DFT results

According to r2SCAN+rVV10, Cs2CuBr4 (cesium tetrabromocuprate) (Pnma) has an effective hole mass parallel to b of 0.75 mₑ, a hole mass along the a-axis of 10 mₑ and a hole effective mass along the c axis of 15 mₑ. According to r2SCAN+rVV10, PdRaCl5 (Immm) has a ΔH_f of -1.67 eV per atom. According to HSE06, C16H28N2O16S2 (P-1) has a theoretical minimum direct energy gap of 4.13 eV and a theoretical band gap with SOC of 4.03 eV. According to r2SCAN, Au5Pd6Ca (Immm) has a mean atomic volume of 16.7 A^3/atom.